compound	symmetry	theory	K0 [GPa]
Nb2TaN3	P-62m	r2SCAN meta-GGA	341
NaAlSi2As4	I-4	r2SCAN meta-GGA	63
Cs3P7	Cm	r2SCAN meta-GGA	12
Pd5PbBi	I4/mmm	r2SCAN meta-GGA	133
caesium hafnium iodide	Fm-3m	r2SCAN+rVV10	14
KTa4C2N4	P21/m	r2SCAN meta-GGA	108
Ni2Pd4Cu3In3	I4/mmm	r2SCAN meta-GGA	156
RuSc2BaGe	P4/nmm	r2SCAN meta-GGA	56
BaInI3	P63/m	r2SCAN meta-GGA	26
PaTh3C4	R-3m	r2SCAN+rVV10	148
TaLiN2	R-3m	r2SCAN meta-GGA	151
HgZnSeS	R3m	r2SCAN+rVV10	65